{"compound": "orthorhombic Ca₂FeCrO₅ (calcium iron chromium oxide)", "space_group": "Pmc2₁, no. 26", "method": "r²SCAN+U", "density [g/cm³]": 4.00}
{"compound": "cubic TlSbO₃", "space_group": "Fd-3m, no. 227", "method": "r²SCAN+rVV10", "formation energy [eV per atom]": -1.4}
{"compound": "tetragonal BeSiN₂", "space_group": "P-4m2, no. 115", "method": "HSE06", "theoretical band gap [eV]": 4.7}
{"compound": "tetragonal SbB₄As₃O₁₆", "space_group": "I-4, no. 82", "method": "an optimally tuned hybrid (PBE-based)", "tuned share of exact exchange at short range [%]": 30.2, "spread of the Wannier function that it's tuned on [Å²]": 1.47}
{"compound": "CsTaWN4", "space_group": "R-3m", "system": "(0001) surface", "method": "r²SCAN+rVV10", "semilocal ionisation energy [eV]": 3.59, "semilocal electron affinity [eV]": 1.33}
{"compound": "orthorhombic CrSCl", "space_group": "Pmmn, no. 59", "method": "r²SCAN+rVV10", "remark": "the magnetic order is undecided", "net magnetic moment [μB per atom]": 1.0}
{"compound": "monoclinic Ta₂V₂C₃ (tantalum vanadium carbide)", "space_group": "C2/m, no. 12", "system": "(31-1) surface", "method": "r2SCAN", "work function [eV]": 3.9}
{"compound": "orthorhombic MnAs₂ (manganese arsenide)", "space_group": "Pnnm, no. 58", "system": "(110) surface", "method": "r2SCAN", "surface energy [J/m²]": 1.0}
{"compound": "monoclinic MgZn₃O₄ (magnesium zinc oxide)", "space_group": "Cm, no. 8", "method": "DD-r²SCANH with spin-orbit coupling", "excess of the least direct gap over the band gap by DD-r2SCANH [eV]": 0.00}
{"compound": "hexagonal NdGeC₆", "space_group": "P6/mmm, no. 191", "method": "r²SCAN+D4", "shear modulus [GPa]": 74, "Young's modulus [GPa]": 187}
{"compound": "cubic La₂Pd₆Cu intermetallic", "space_group": "Fm-3m, no. 225", "system": "(111) surface", "method": "RPBE", "remark": "on (111), nearest to Pd", "barrier to splitting gaseous CO2 in RPBE [eV]": 0.43, "barrier to splitting adsorbed CO2 in RPBE [eV]": 0.80, "transition-state energy for splitting CO2 in RPBE [eV]": 0.43}
{"compound": "monoclinic Co₃Al₂O₆ (cobalt aluminum oxide)", "space_group": "C2/m, no. 12", "method": "r²SCAN+U", "largest atomic moment [μB]": 2.57, "magnetisation [T]": 0.00, "lead of parallel spins over the best other order [meV per magnetic atom]": -6}
{"compound": "trigonal YThBe₂Si₂ (yttrium thorium beryllium silicide)", "space_group": "P-3m1, no. 164", "method": "r2SCAN", "density [g/cm³]": 5.97, "energy above competing phases [meV/atom]": 5, "cohesive energy [eV/atom]": 5.19, "states at Fermi level [per eV per atom]": 0.42}
{"compound": "rhombohedral Zr₄SiCN₄", "space_group": "R3m, no. 160", "method": "r2SCAN", "shear modulus [GPa]": 170, "Young's modulus [GPa]": 414}
{"compound": "Ru2TiAl", "space_group": "Pmma", "method": "r2SCAN", "shear modulus [GPa]": 108, "Young's modulus [GPa]": 279}
{"compound": "triclinic Mn₈PbSi₁₅O₄₀", "space_group": "P-1, no. 2", "method": "r²SCAN+U", "volume [Å³ per atom]": 10}